A neutral yttrium vacancy defect (site 1 of 2) in monoclinic Y₃Ag₂Si₄ (space group C2/m, no. 12) (supercell size: 27 atoms) was studied in r²SCAN, where its DOS within ~0.4 eV of E_F equals 0.344 states/eV per atom.
Within HSE12s, trigonal Ti₃TaNb₂Ru₆ (space group P3̄m1, no. 164) is found to have a DOS within ~0.4 eV of E_F of 0.638 states/eV per atom.
1T-silicon ditelluride was studied in rSCAN, where its DOS within ~0.4 eV of E_F equals 0.393 states/eV per atom.
Within r²SCAN+D4+SOC, tetragonal SrZn₁₁ (space group I4₁/amd, no. 141) is found to have a DOS within ~0.4 eV of E_F of 0.181 states/eV per atom.
Within r²SCAN, a zirconium dopant on a scandium site in cubic Sc₆Si₂C (space group Fm3̄m, no. 225) (on 1 of 24 sublattice sites) is found to have a DOS within ~0.4 eV of E_F of 0.865 states/eV per atom.
Nb5Ge2Sb (space group I4/mcm) was studied in HISS, where its DOS within ~0.4 eV of E_F equals 0.420 states/eV per atom.
Bi5Se8 (space group F-43m) was studied in HSE, where its DOS within ~0.4 eV of E_F equals 0.247 states/eV per atom.
Within GGA-PBEsol, rhombohedral Nb₆Ru₇ (space group R3̄m, no. 166) is found to have a DOS within ~0.4 eV of E_F of 1.154 states/eV per atom, a G_H of 89.74 GPa, a Hill-averaged Young's modulus of 241.5 GPa, a C11 of 401.3 GPa, a C12 of 207.6 GPa and a C13 of 179.9 GPa.
Within LDA, TaMoRuCo2Rh3 (space group Pm) is found to have a DOS within ~0.4 eV of E_F of 0.850 states/eV per atom.
Within HSEsol, orthorhombic Y₃Si (space group Pnma, no. 62) is found to have a DOS within ~0.4 eV of E_F of 0.860 states/eV per atom.
A gold dopant on a palladium site in monoclinic Sc₂Pd₂Ge (space group C2/c, no. 15) (on 1 of 12 sublattice sites) was studied in r²SCAN+SOC, where its DOS within ~0.4 eV of E_F equals 0.502 states/eV per atom.
Within WC, Ga substituting for Al in CaCuAl (space group P31m) (1 in 9) is found to have a DOS within ~0.4 eV of E_F of 0.535 states/eV per atom.